Computed values

Hf2Cl4I3Br in P1 | r2SCAN+D3(BJ) | highest zone-centre vibration of the computed cell 297.8 cm⁻¹ | energy of mixing from HfCl2Br2 and HfCl2I2 in the P2/c structure 1.854 meV/atom
NbPtPd4 in P2/m | r2SCAN+rVV10 | volume 15 Å³/atom